Q: What does SevenNet-l3i5 (machine-learned potential) give for Ba2SrTi3O9 (space group Cmmm) (+3% biaxial strain in the (001) plane)?
A: The strain energy per atom is 20.50 meV per atom and the average in-plane stress (tensile positive) is 8.136 GPa.

Task: estimate the HSE06@PBE result for PbSbAsO6 (space group P312) (+1% biaxial strain in the (0001) plane).
Answer: calculated electronic band gap 3.0 eV